When the reaction Ti-O + CH3OH → Ti-OCH3 + H-O of one molecule with one Ti-O bond in TiO2 in non-crystalline form (initial state with the molecule next to one typical site: 1.97 Å bond, target Ti with 6 O neighbors, leaving O with 3 Ti neighbors, angles to the bond 102° and 145°) is calculated with r2SCAN+rVV10 (remark: a learned potential made the glass; other bonds change too), the Bader charge of the attacked Ti is 2.36 e, the Bader charge of the leaving O is -1.14 e, the Bader charge of the molecule's O is -1.23 e and the Bader charge of the transferred H is 0.65 e.